[r2SCAN+rVV10] La2PtS (space group R-3m): CIE L* = 48, a* (CIELAB colour) = 9, b* (CIELAB color) = -13, CIELAB chroma = 15
[r2SCAN] Ni4Pd5 (space group I4/mmm): CIE L* = 86, a* (CIELAB colour) = 1, b* (CIELAB color) = 4, CIELAB chroma = 4
[r2SCAN] Al3ScTh2 (space group P6_3/mmc): CIE L* = 86, a* (CIELAB colour) = 0.00, b* (CIELAB color) = 0.00, CIELAB chroma = 0.00
[r2SCAN] AgAuY2 (space group Fm-3m): CIE L* = 69, a* (CIELAB colour) = 4, b* (CIELAB color) = 19, CIELAB chroma = 20
[r2SCAN] Hf2NiS4 (space group Fd-3m): CIE L* = 62, a* (CIELAB colour) = 14, b* (CIELAB color) = 6, CIELAB chroma = 15
[r2SCAN] BiP2Sc6Te3 (space group C2/m): CIE L* = 66, a* (CIELAB colour) = -1, b* (CIELAB color) = 1, CIELAB chroma = 2
[r2SCAN] AuGa4Ni (space group P4/mmm): CIE L* = 78, a* (CIELAB colour) = 5, b* (CIELAB color) = -5, CIELAB chroma = 7
[r2SCAN] Pd3Ru3V2 (space group Pmmm): CIE L* = 88, a* (CIELAB colour) = 0.00, b* (CIELAB color) = -1, CIELAB chroma = 1
[r2SCAN] BLaNi2Pt (space group Imma): CIE L* = 78, a* (CIELAB colour) = 1, b* (CIELAB color) = 5, CIELAB chroma = 5
[r2SCAN] AlCuGd (space group P-62m): CIE L* = 79, a* (CIELAB colour) = 0.00, b* (CIELAB color) = 3, CIELAB chroma = 3
[r2SCAN] BaCuGaMg (space group R3m): CIE L* = 74, a* (CIELAB colour) = 8, b* (CIELAB color) = 7, CIELAB chroma = 11
[r2SCAN] YCuAs2 (space group I4/mmm): CIE L* = 73, a* (CIELAB colour) = 4, b* (CIELAB color) = 1, CIELAB chroma = 4
[r2SCAN+rVV10] SiTeTi (space group P4/nmm): CIE L* = 72, a* (CIELAB colour) = 2, b* (CIELAB color) = 1, CIELAB chroma = 3
[r2SCAN] SiYZn (space group I4_1md): CIE L* = 70, a* (CIELAB colour) = 0.00, b* (CIELAB color) = 0.00, CIELAB chroma = 0.00
[r2SCAN] Ti3Se (space group I-4): CIE L* = 79, a* (CIELAB colour) = 0.00, b* (CIELAB color) = 4, CIELAB chroma = 4
[r2SCAN] Pd5Cu7 (space group C2/m): CIE L* = 82, a* (CIELAB colour) = 1, b* (CIELAB color) = 6, CIELAB chroma = 6
[r2SCAN] Mg11YZn (space group C2/m): CIE L* = 91, a* (CIELAB colour) = 0.00, b* (CIELAB color) = -1, CIELAB chroma = 1
[r2SCAN] AuDyNi4 (space group F-43m): CIE L* = 84, a* (CIELAB colour) = -2, b* (CIELAB color) = 7, CIELAB chroma = 7
[r2SCAN] GaIn4IrLa (space group P4/mmm): CIE L* = 82, a* (CIELAB colour) = 0.00, b* (CIELAB color) = 5, CIELAB chroma = 5
[r2SCAN] Cu2Ge2Yb (space group I4/mmm): CIE L* = 72, a* (CIELAB colour) = -1, b* (CIELAB color) = 4, CIELAB chroma = 4
[r2SCAN] AlZn2 (space group P-3m1): CIE L* = 92, a* (CIELAB colour) = 2, b* (CIELAB color) = -2, CIELAB chroma = 3
[r2SCAN+rVV10] PRhSr2 (space group R3m): CIE L* = 72, a* (CIELAB colour) = 2, b* (CIELAB color) = 2, CIELAB chroma = 2
[r2SCAN] PRhSr (space group P2_13): CIE L* = 75, a* (CIELAB colour) = -3, b* (CIELAB color) = 3, CIELAB chroma = 4
[r2SCAN] InRhSc2 (space group P4/mmm): CIE L* = 74, a* (CIELAB colour) = -1, b* (CIELAB color) = 4, CIELAB chroma = 5